Computed values

r²SCAN gives GaMoTi$_{2}$ in #123 a ρ × λ (worst axis) of 17.7 ×10⁻¹⁶ Ω m².

r²SCAN gives IrRh$_{2}$Zn in #123 a ρ × λ (worst axis) of 9.56 ×10⁻¹⁶ Ω m².